1. amorphous indium gallium zinc oxide with an atomic ratio of In:Ga:Zn = 3:2:1, Ga atom (bonded to 4 O; 3.80 Å from the defect) at an O vacancy (charge 0; the missing O was bonded to 3 In; nearest metals In at 1.7 Å, In at 2.0 Å, In at 2.3 Å, Ga at 3.0 Å and Ga at 3.5 Å): r2SCAN (remark: such values missed their lab check; a learned potential made the glass) ⁷¹Ga quadrupole coupling constant (C_Q) 14.8 MHz, asymmetry parameter of the nuclear quadrupole interaction 0.51
2. amorphous indium gallium zinc oxide with an atomic ratio of In:Ga:Zn = 2:1:2, Ga atom (with a share of the trapped electrons; neighbours O at 1.92, 1.93 and 1.94 Å; nearest metal Zn at 2.45 Å; 1.74 Å from the defect) at an O vacancy (charge 0; the missing O was bonded to 1 In, 1 Ga and 1 Zn; nearest metals Ga at 1.7 Å, Zn at 1.8 Å, Zn at 2.6 Å, In at 2.9 Å and Ga at 3.7 Å): HSE06 on r²SCAN geometries (remark: such values missed their lab check; a learned potential made the glass) ⁷¹Ga quadrupole coupling constant (C_Q) -25.4 MHz, asymmetry parameter of the nuclear quadrupole interaction 0.33
3. amorphous gallium zinc oxide with an atomic Ga:Zn ratio of 1:1, Ga atom (bonded to 5 O; to 4 O without the defect; 3.82 Å from the defect) at interstitial H (charge -1; as a hydroxyl; nearest metals Zn at 2.6 Å, Ga at 2.6 Å, Zn at 2.7 Å, Zn at 2.8 Å and Ga at 2.9 Å): LAK on r²SCAN geometries (remark: such values missed their lab check; a learned potential made the glass; metals trap two of the electrons) ⁷¹Ga quadrupole coupling constant (C_Q) 16.6 MHz
4. amorphous indium gallium oxide with an atomic In:Ga ratio of 1:2, Ga atom (bonded to 5 O; 3.84 Å from the defect) at an O vacancy holding one H (charge +1; as H on metal; the missing O was bonded to 1 In and 3 Ga; nearest metals Ga at 1.9 Å, Ga at 1.9 Å, Ga at 2.2 Å, In at 2.3 Å and Ga at 3.4 Å): r2SCAN (remark: such values missed their lab check; a learned potential made the glass; the sign means little, as η is near 1) ⁷¹Ga quadrupole coupling constant (C_Q) 16.7 MHz, asymmetry parameter of the nuclear quadrupole interaction 0.91
5. amorphous In-Ga-Zn oxide (In:Ga:Zn = 1:3:2), Ga atom (neighbours O at 1.78, 1.83, 1.84 and 1.96 Å; nearest metal Ga at 2.79 Å; 3.25 Å from the defect) at an O vacancy (charge +2; the missing O was bonded to 3 Ga; nearest metals Ga at 1.9 Å, Ga at 2.1 Å, Ga at 2.4 Å, Ga at 3.3 Å and Ga at 3.3 Å): r2SCAN (remark: such values missed their lab check; a learned potential made the glass; includes a lasting rearrangement of the glass) ⁷¹Ga quadrupole coupling constant (C_Q) 31.0 MHz, asymmetry parameter of the nuclear quadrupole interaction 0.53
6. amorphous gallium zinc oxide with an atomic Ga:Zn ratio of 5:1, Ga atom (bonded to 4 O; 2.79 Å from the defect) at interstitial H (charge -1; as H on metal; nearest metals Ga at 1.6 Å, Ga at 2.3 Å, Ga at 2.8 Å, Ga at 2.9 Å and Zn at 3.0 Å): r2SCAN (remark: such values missed their lab check; a learned potential made the glass; usually not the lowest form at this charge) ⁷¹Ga quadrupole coupling constant (C_Q) 12.4 MHz, asymmetry parameter of the nuclear quadrupole interaction 0.82
7. amorphous gallium zinc oxide with an atomic Ga:Zn ratio of 2:1, Ga atom (bonded to 4 O at 1.81 to 1.86 Å), no defects, quench #7: HSE06 on r²SCAN geometries (remark: such values missed their lab check; a learned potential made the glass; the sign means little, as η is near 1) ⁷¹Ga quadrupole coupling constant (C_Q) -11.0 MHz
8. amorphous gallium zinc oxide with an atomic Ga:Zn ratio of 1:2, Ga atom (neighbours O at 1.90, 1.91, 1.97 and 2.08 Å; H at 1.59 Å; nearest metal Ga at 2.90 Å; 1.59 Å from the defect) at an O vacancy holding two H (charge +2; as one H on metal and a hydroxyl; the missing O was bonded to 2 Ga and 1 Zn; nearest metals Ga at 1.9 Å, Ga at 1.9 Å, Ga at 2.9 Å, Zn at 3.0 Å and Zn at 3.3 Å): HSE06 on r²SCAN geometries (remark: such values missed their lab check; a learned potential made the glass) ⁷¹Ga quadrupole coupling constant (C_Q) 17.1 MHz, asymmetry parameter of the nuclear quadrupole interaction 0.86
9. amorphous-phase Ga2O3, Ga atom (bonded to 5 O; 2.76 Å from the defect) at interstitial H (charge -1; as a hydroxyl; nearest metals Ga at 2.4 Å, Ga at 2.5 Å, Ga at 2.8 Å, Ga at 3.0 Å and Ga at 3.0 Å): LAK on r²SCAN geometries (remark: such values missed their lab check; a learned potential made the glass; metals trap two of the electrons; includes a lasting rearrangement of the glass) ⁷¹Ga quadrupole coupling constant (C_Q) -6.9 MHz
10. amorphous indium gallium zinc oxide with an atomic ratio of In:Ga:Zn = 2:3:1, Ga atom (bonded to 4 O; 2.55 Å from the defect) at interstitial H (charge -1; as a hydroxyl; nearest metals Zn at 2.3 Å, Ga at 2.5 Å, In at 2.7 Å, In at 3.0 Å and Ga at 3.1 Å): LAK on r²SCAN geometries (remark: such values missed their lab check; a learned potential made the glass; it may ionize in a larger cell; metals trap two of the electrons, and in HSE06 such forms are almost never as stable as charge +1; includes a lasting rearrangement of the glass) ⁷¹Ga quadrupole coupling constant (C_Q) 13.2 MHz
11. amorphous indium gallium zinc oxide with an atomic ratio of In:Ga:Zn = 4:1:1, Ga atom (bonded to 4 O; to 5 O without the defect; 3.75 Å from the defect) at interstitial H (charge -1; as H on metal; nearest metals In at 1.8 Å, In at 2.1 Å, Zn at 3.0 Å, In at 3.1 Å and In at 3.4 Å): LAK on r²SCAN geometries (remark: such values missed their lab check; a learned potential made the glass; usually not the lowest form at this charge) ⁷¹Ga quadrupole coupling constant (C_Q) 22.6 MHz
12. amorphous In-Ga-Zn oxide (In:Ga:Zn = 1:2:1), Ga atom (bonded to 4 O; 3.79 Å from the defect) at an O vacancy with one H 2.4 Å away (charge -1; as H on metal; the missing O was bonded to 3 Ga; the metals nearest to the vacant site are Ga at 1.4 Å, Zn at 2.0 Å, Ga at 2.3 Å, Zn at 3.0 Å and Ga at 3.2 Å): LAK on r²SCAN geometries (remark: such values missed their lab check; a learned potential made the glass; metals trap two of the electrons, and in HSE06 such forms are almost never as stable as charge +1; the sign means little, as η is near 1) ⁷¹Ga quadrupole coupling constant (C_Q) -10.3 MHz
13. amorphous indium gallium oxide with an atomic In:Ga ratio of 1:5, Ga atom (bonded to 5 O; 2.81 Å from the defect) at interstitial H (charge +1; as a hydroxyl; nearest metals Ga at 2.4 Å, Ga at 2.5 Å, Ga at 2.6 Å, In at 2.8 Å and Ga at 2.8 Å): HSE06 on r²SCAN geometries (remark: such values missed their lab check; a learned potential made the glass) ⁷¹Ga quadrupole coupling constant (C_Q) -14.7 MHz
14. amorphous indium gallium zinc oxide with an atomic ratio of In:Ga:Zn = 5:1:6, Ga atom (bonded to 4 O; 3.74 Å from the defect) at an O vacancy holding one H (charge +1; as H on metal; the missing O was bonded to 4 Zn; nearest metals Zn at 1.9 Å, Zn at 1.9 Å, Zn at 1.9 Å, Zn at 2.2 Å and Ga at 3.4 Å): r2SCAN (remark: such values missed their lab check; a learned potential made the glass) ⁷¹Ga quadrupole coupling constant (C_Q) -9.6 MHz, asymmetry parameter of the nuclear quadrupole interaction 0.82
15. amorphous indium gallium oxide with an atomic In:Ga ratio of 3:1, Ga atom (bonded to 5 O; 2.61 Å from the defect) at an O vacancy (charge +2; the missing O was bonded to 3 In and 1 Ga; nearest metals In at 2.1 Å, In at 2.2 Å, In at 2.6 Å, Ga at 2.6 Å and In at 3.6 Å): r2SCAN (remark: such values missed their lab check; a learned potential made the glass) ⁷¹Ga quadrupole coupling constant (C_Q) -17.6 MHz, asymmetry parameter of the nuclear quadrupole interaction 0.54
16. amorphous indium gallium zinc oxide with an atomic ratio of In:Ga:Zn = 1:1:4, Ga atom (bonded to 4 O; 2.94 Å from the defect) at an O vacancy (charge +2; the missing O was bonded to 1 In, 1 Ga and 2 Zn; nearest metals Zn at 2.1 Å, Zn at 2.3 Å, Ga at 2.3 Å, In at 2.6 Å and Ga at 2.9 Å): r2SCAN (remark: such values missed their lab check; a learned potential made the glass) ⁷¹Ga quadrupole coupling constant (C_Q) -12.4 MHz, asymmetry parameter of the nuclear quadrupole interaction 0.54